Computed values

Task: estimate the LDA result for Mg2AsBr (R3m) (remark: doubtful).
Answer: lowest zone-center optical phonon frequency (negative if imaginary) 48.51 cm^-1

Q: What does HSE06@PBE give for ZnCd3SSe3 (Cm, monoclinic) ((001) plane strained biaxially by +2%)?
A: The calculated minimum direct energy gap is 1.463 eV.

Q: What does r2SCAN give for WHfCSi (R3m, rhombohedral) ((0001) plane strained biaxially by +0.8%)?
A: The density of states within about 0.2 eV of the Fermi energy is 0.207 states/eV per atom, the average Fermi velocity is 3.569 10⁵ m/s, the E_strained − E_unstrained is 1.326 meV per atom and the average in-plane stress (σxx + σyy)/2 (tensile > 0) is 2.187 GPa.

Task: estimate the PET-OMat-S (machine-learned potential) result for Ta2NbC3 (C2/m).
Answer: lowest zone-center optical phonon frequency (negative if imaginary) 82.36 cm^-1

Q: What does PBEsol give for ordered FeS0.25Te0.75 (Pmm2, orthorhombic) ((100) plane strained biaxially by +2%) (remark: doubtful)?
A: The distance from tellurium to the furthest atom in its first coordination sphere is 2.561 Å and the relative change in the (100) interplanar spacing is -0.815 %.

Q: What does PBE give for HfMoCO (P3m1) (on the lattice of HfMoCN)?
A: The density of states within about 0.2 eV of the Fermi energy is 0.408 states/eV per atom and the average Fermi velocity is 2.500 10⁵ m/s.

Q: What does PBEsol give for Sn2ZnCdO6 (R3, rhombohedral) (uniaxially strained by +2.25% along [0001])?
A: The orientationally averaged effective hole mass (harmonic average) is 2.460 m₀, the E_strained − E_unstrained is 2.535 meV per atom and the uniaxial stress (+ tensile, − compressive) is 3.174 GPa.

Task: estimate the PET-OMAD-S (machine-learned potential) result for C (Ia-3).
Answer: lowest zone-center optical phonon frequency (negative if imaginary) 812.7 cm^-1